DFT results

We ran r2SCAN meta-GGA on the tin-nitrogen pair (Sn_In–N_O) in c-In₂O₃ (charge 0, C1 symmetry, atom: the defect's N, with 1 Sn and 3 In as neighbours) and found that its on-site force constant along the stiffest axis (all other atoms fixed) is 23.4 eV/Å², its self-force constant along the middle principal axis with the rest of the lattice frozen is 14.9 eV/Å² and its on-site IFC (softest axis, other atoms fixed) is 12.5 eV/Å². When H elimination from adsorbed SiH₂F to adsorbed SiHF on Si-terminated ZrSi₂(021) (lattice axes c < a < b) is calculated with r²SCAN+rVV10//rev-vdW-DF2 (remark: the same calculation in rev-vdW-DF2 missed its lab check), the barrier height from the adsorbed reactant to the transition state is 0.54 eV. We ran PBEsol on HSE06 geometries on W on Hf's site next to interstitial O in monoclinic HfO2 in P21/c (charge +1, spin 1/2, about C1 symmetry, nucleus: Hf with 8 O at 2.05 to 2.36 Å, 2.11 Å from the atom with the most spin) (remark: this charge is never the stable one; the isotropic part lacks core polarization) and found that its Hf-177 isotropic HFCC is -20.7 MHz and its axial part (A∥ − A_iso)/2 of the ¹⁷⁷Hf hyperfine tensor is -0.51 MHz. When one impact of a neutral 50 eV Ar atom on α-cristobalite SiO2(101) with 4.9 F per nm² (incident along the normal, aimed at a point 0.1 Å from the highest Si atom, on a line that passes 0.72 Å from F 1.3 Å above the top and 0.10 Å from Si 0.1 Å below the top, slab at 0 K, at the moment of the greatest force on the projectile) is calculated with r²SCAN+rVV10 on r²SCAN geometries (remark: not checked against measurements; one trajectory, not a mean), the E_pot − E_pot(slab at rest, projectile at ∞) is 14.18 eV. When a Hf atom (bonded to 6 O at 2.03 to 2.24 Å and 1 Si at 3.08 Å; 2.1 Å from the defect's centre; 1.0 Å into the monoclinic HfO2 from the interface) at an O vacancy (charge 0; 0.6 Å into the amorphous SiO2 from the interface) in a stack of interface model of monoclinic HfO₂(001) on a-SiO₂ is calculated with HSE06 ΔSCF (remark: atoms' shifts narrowly missed their lab check; one small model of the interface; the frozen core made Hf's shifts 21% too large in test molecules), the Hf 4f XPS peak shift on the binding-energy scale, measured from the mean position inside the defect-free monoclinic-phase HfO₂ is 0.33 eV. When CCCHO(ads) → CHCC(ads) + O(ads) on the Ir(100) surface is calculated with RPBE//rev-vdW-DF2, the barrier height from the adsorbed reactant to the transition state is 0.90 eV. We ran r2SCAN meta-GGA on palladium incorporated on the zirconium sublattice in monoclinic O₂Zr in P2₁/c, #14 (net spin 0 μB at charge 0 and 1 μB at charge -1) (remark: the host also self-traps holes; such values missed their lab check) and found that its emission bandwidth at 0 K for hole capture by a center of charge -1 is 0.53 eV. When the aqueous cleavage of the In-N bond of In(NH2)2(NH3)-NHIn(NH2)2(NH3) (a cluster model of InN) by HF2⁻ (3 further explicit waters, etchant at 1 mol/L, a path on which the metal first binds the new group) is calculated with ωB97M-V/C-PCM//B3LYP-D4 (remark: this method missed its lab check; the metal has fewer neighbors than in many solids, so may react far more easily than its film; the metal may hold too few waters; ωB97M-V's barriers on metals are below measured ones; forms with a further bridge, which can be much lower, were left out), the overall free-energy barrier ΔG‡ (25 °C, largest climb from the reactants or any earlier minimum) is 51.1 kJ mol⁻¹ and the decadic logarithm of the Eyring–Polanyi rate per bond in s⁻¹ at 25 °C with etchant at 1 mol dm⁻³ is 3.8.